Calculated properties

When Ru$_2$YZn$_3$ (Cmmm, #65) is calculated with EV93, the mean density of states in a window of roughly ±0.2 eV centred on E$_F$ is 0.694 states/eV per atom.